First-principles data

- SiBr$_{4}$ adsorbed on the bare (110) facet of W, coverage 0.88 per nm², reacted: split into SiBr (on W) and 3 × Br (on W), 3 Br-Si bonds opened: rev-vdW-DF2 shortest bond from adsorbate Si to surface W 2.44 Å